Computed values

LDA gives Cd1 Hg2 S1 Se2 in Imm2 (remark: doubtful: it includes the strain energy of another functional's geometry) an energy of formation of -0.34 eV per atom.
GAM gives intermetallic UNiGa in P-62m a density of states within about 0.2 eV of the Fermi level of 1.980 states/eV per atom, a spin polarisation near the Fermi level of 70.27 % and a largest spin moment on one atom of 2.432 μB.
r2SCAN predicts that Hf2TiIrO8 (hafnium titanium iridium oxide) in C2/m has a net moment of 0.08 μB per atom.
HSE06 predicts that ordered La2Co2Al0.5Ga0.5 in C2 (using the La4Ru4AlGa cell parameters) has a density of states within about 0.2 eV of the Fermi level of 0.577 states/eV per atom.